We ran DFT-HSE06 on substitutional sulfur on the tellurium site in tellurantimony (antimony telluride) (on the 6c site with 3 Sb neighbours at a mean 3.00 Å) and found that its minimum S–Sb interatomic distance in charge state 0 is 2.66 Å and its off-center distance of the S dopant, charge state 0 is 0.49 Å.